With r2SCAN, we obtain for NiSi (MnP prototype), (011) twin boundary, B interstitial (most stable site, one solute atom per 0.66 nm²) a nearest Ni neighbor distance of the B solute of 1.91 Å, a nearest Si neighbor distance of the B solute of 2.00 Å, a Bader charge on the B solute atom of -1.09 e and a V_Voronoi of the B solute of 9.5 Å3.